When Sn2OF2 [C2/m] (-0.5% biaxial strain in the (001) plane) is calculated with rev-vdW-DF2, the energy relative to the unstrained cell is 0.255 meV/atom and the mean in-plane stress, positive in tension is -0.158 GPa.